Computed values

Calculations on the reaction hexyne → C6H9* + H* (by C-H scission; hexyne = 3-hexyne) on bare (110) face of tungsten (lateral cell area: 1.13 nm²) with r2SCAN+rVV10 yield a dTS(C–H) of the bond cleaved in the reaction of 1.64 Å, a lower bound on the imaginary frequency along the reaction coordinate at the transition state of 974 cm⁻¹ and a zero-point correction to the TS energy referenced to the separated reactants of -0.18 eV.
With r2SCAN+rVV10, we obtain for the reaction Mo(NMe2)4 → C8H23MoN4* + H* (by C-H scission; Mo(NMe2)4 = tetrakis(dimethylamido)molybdenum) on bare Ru(0001) (1.01 nm² cell) (remark: crowded by its periodic images) a dTS(C–H) of the bond cleaved in the reaction of 1.51 Å, a lower bound on the imaginary frequency along the reaction coordinate at the transition state of 953 cm⁻¹ and a zero-point correction to the TS energy referenced to the separated reactants of -0.10 eV.
Calculations on the reaction IiPr → C9H15N2* + H* (by C-H scission; IiPr = 1,3-diisopropylimidazol-2-ylidene) on bare (110) face of molybdenum (lateral cell area: 1.12 nm²) with r2SCAN+rVV10 yield a dTS(C–H) of the bond cleaved in the reaction of 1.51 Å, a lower bound on the imaginary frequency along the reaction coordinate at the transition state of 1098 cm⁻¹ and a zero-point correction to the TS energy referenced to the separated reactants of -0.24 eV.
With r2SCAN+rVV10, we obtain for the reaction benzaldehyde → C7H5O* + H* (by C-H scission) on bare (111) face of copper (lateral cell area: 0.88 nm²) a dTS(C–H) of the bond cleaved in the reaction of 1.62 Å, a lower bound on the imaginary frequency along the reaction coordinate at the transition state of 835 cm⁻¹ and a zero-point correction to the TS energy referenced to the separated reactants of -0.20 eV.
With r2SCAN+rVV10, we obtain for the reaction SiH2CH3* + H* → SiH2* + CH4(g) (elimination from an adsorbed fragment; the group's CH3 leaves with the other site's H) at the two atoms of one dimer (Ge-SiH2CH3 and Ge-H) on otherwise H-covered Si(001)-2×1 (2.36 nm² cell) a R(C-H) in the transition-state geometry, new bond of 1.24 Å, a d(Si–C) at the TS (bond cleaved) of 2.13 Å, a d(Ge–H) at the TS (bond cleaved) of 2.10 Å and a νi(TS), lower bound of 575 cm⁻¹.